DFT results

1. La3Ir3Sb4 [I-43d]: DFT (r2SCAN) magnitude of the Sb quadrupole coupling constant 107 MHz, position of the highest-frequency peak in the antimony NQR spectrum 32.1 MHz